{"formula": "the gas-phase ligand exchange AlF3 + Zn(C2H5)2 → Al(C2H5)F2 + Zn(C2H5)F", "xc": "ωB97X-D3(BJ)", "reacting Al-F bond length in reactant 1 [Å]": 1.64, "Mayer bond order of the reacting Al-F bond in the first reactant": 1.15, "Al Hirshfeld charge (first reactant) [e]": 0.86, "length of the zinc–carbon bond that reacts in the second reactant [Å]": 1.96, "BO_Mayer(Zn–C) of the reacting bond in reactant 2": 0.97, "Hirshfeld charge of the zinc atom in the second reactant [e]": 0.48}
{"formula": "an intermediate of the gas-phase ligand exchange GaF3 + AlCl3 → GaClF2 + AlCl2F", "case": "singlet, with both the old and the new bonds", "xc": "ωB97X-D3(BJ)", "separation of the aluminum and fluorine atoms between which the reaction forms a bond [Å]": 1.78, "aluminum-fluorine bond order from Mayer analysis for the bond that the reaction forms": 0.69}